Calculated properties

## MnFe2IrO6 (Ibca)
r2SCAN+U results
volume: 10.7 Å³/atom

## silver chromium oxide (AgCrO4) (P4/n, no. 85)
r2SCAN+U results
volume: 15.2 Å³/atom